DFT results

Crystal; Space group; Case; Functional; Remark; Result
the reaction HF* → F* + H* on Al-terminated Al3Ta(110) precovered with 17.2 F per nm²; -; 1.4 nm² cell; harmonic transition-state theory on r²SCAN+rVV10//rev-vdW-DF2; "the same calculation in rev-vdW-DF2 missed its lab check on clean surfaces' barriers; the layer has a lower arrangement that the search missed; the surface itself rearranges; counts from the reactant's rearranged layer; the top may be too high, as its layer is in a higher form than the reactant's; may include a further rebuilding of the surface; the layer is metastable"; log10(reaction probability per collision from the gas) at 300 °C, site blocking by the layer ignored -7.8
acid hydrolysis of the Ge–O bond in the GeO₂ cluster model Ge(OGeH₃)₂(OH)-OGeH₃ by aqueous H₃O⁺; -; 3 further explicit waters, etchant at 1 mol/L, associative path; r²SCAN-D4/SMD//B3LYP-D4; "this method missed its lab check; in ωB97M-V/SMD it lies below a neighboring minimum, so is no barrier from that side; probably too high, as the hydronium must stay beside the bond"; free energy of the hydrogen-transfer transition state TS2 with respect to the isolated reactants at 25 °C 38.3 kJ/mol
Si₂H₆* → SiH₃SiH₂* + H* step on PtSi(011) with Si termination, axes b < a < c, and 6.3 Cl per nm² preadsorbed; -; 1.58 nm² cell; RPBE//rev-vdW-DF2; the surface itself rearranges; activation energy of the reverse reaction from the separately adsorbed products 0.24 eV
amorphous HfO2 on amorphous InGaZn4O7; -; "O atom (bonded to 1 Ga at 1.85 Å, 2 Zn at 1.91 to 2.08 Å and 1 In at 2.40 Å; 2.4 Å from the defect's centre; 3.5 Å into the amorphous InGaZn4O7 from the interface) at an O vacancy (charge +2; 2.7 Å into the amorphous InGaZn4O7 from the interface) in a stack"; r²SCAN ΔSCF on HSE06 geometries; "atoms' shifts narrowly missed their lab check; one small model of the interface; includes a wider rearrangement of the stack"; O 1s binding energy shift relative to the average inside the defect-free amorphous InGaZn₄O₇ 0.71 eV
TiSi; No. 62; phosphorus interstitial defect (Pᵢ), under 1 bar of P2, if no compound forms; RPBE on rescaled r²SCAN geometries; not checked against measurements; "log₁₀ c_eq (dissolved P atoms per host atom, T = 100 °C) -34.4; log₁₀ c_eq (dissolved P atoms per host atom, T = 400 °C) -21.3; log₁₀ c_eq (dissolved P atoms per host atom, T = 800 °C) -15.2"
protolytic elimination of HBr from ScH₂Br + H₂ to form ScH₃ in the gas phase; -; -; ωB97X-D3(BJ); -; "length of the reacting Sc–Br bond in the first reactant 2.44 Å; Mayer bond order in reactant 1 of the Sc–Br bond involved in the reaction 1.01; first reactant's Hirshfeld charge on scandium 0.69 e; length of the H-H bond of the second reactant that undergoes reaction 0.76 Å; MBO(H–H) for the reacting bond in the second reactant 1.00"
NiSi; No. 62; randomly distributed substitutional Nb on Ni sites, 3.1 per 100 lattice sites, or 6% of the Ni sites; PBEsol; -; "crystal density 6.07 g/cm³; ΔV/V_0 vs. the defect-free crystal with equal site count (uncertainty ≥ 0.5 percentage points) 2.9 %"
Be_Ti substitutional defect in amorphous TiSi; -; mean over sites; PBEsol on r²SCAN geometries; "not checked against measurements; a learned potential made the glass; some hops end in hardly any well; sites were chosen for an easy hop of the host's atom"; E_m (hop into adjacent Ti vacancy) 0.24 eV